Simulation summary

formula, case, theory, remark, overall activation energy (no ZPE) [eV]
outward diffusion of N at the Al/Sc-terminated Al3Sc(111) surface, "the most weakly bound atom of an adsorbed layer of 4.6 N atoms/nm² (4 per cell), with the others left on the surface, from its most stable site 2.15 to 4.3 Å deep to that up to 2.15 Å deep", r2SCAN+rVV10 on rescaled rev-vdW-DF2 geometries, not checked against measurements, 1.13